Computed values

At the DFT-r2SCAN level, Ti₂GeSi₃ [No. 5] shows a ΔEf of -0.5 eV per atom.

At the PET-OMat-S (machine-learned potential) level, InBAs₂ [No. 115] shows a ΔEf of 0.2 eV per atom.

Measurements on FeSi2 (β-lebeauite, Cmce) find a formation enthalpy of -19.4 kcal/mol (298 K). According to PET-OMat-S (machine-learned potential), gamma-FeSi₂ has a ΔEf of -0.3 eV per atom.

According to MACE-MPA-0 (machine-learned potential), La2InGaO6 [R3] has a ΔEf of -2.6 eV per atom.

At the DFT-r2SCAN level, Hf₂GeSiS₂ [No. 115] shows a ΔEf of -1.2 eV per atom.

According to RPBE, InScYN₃ [No. 65] (remark: doubtful: it includes the strain energy of another functional's geometry) has a ΔEf of -0.9 eV per atom.

At the DFT-PBE level, Tl3NbS2Se2 [Fmm2] (remark: doubtful: it includes the strain energy of another functional's geometry) shows a ΔEf of -0.6 eV per atom.

According to SCAN, Ru₃TaO₈ [No. 65] (remark: doubtful: it includes the strain energy of another functional's geometry) has a ΔEf of -1.7 eV per atom.

According to PW91, Sn₄SeTe₃ [No. 166] (remark: doubtful: it includes the strain energy of another functional's geometry) has a ΔEf of -0.3 eV per atom.

According to DFT-PBEsol, Al₃TiC₃ [No. 194] has a ΔEf of -0.3 eV per atom.

At the PBE+SOC level, TaSiC2 [R3m] (remark: doubtful: it includes the strain energy of another functional's geometry) shows a ΔEf of 0.1 eV per atom.

According to PET-OMAD-S (machine-learned potential), AlIn₅N₆ [No. 8] has a ΔEf of -0.2 eV per atom.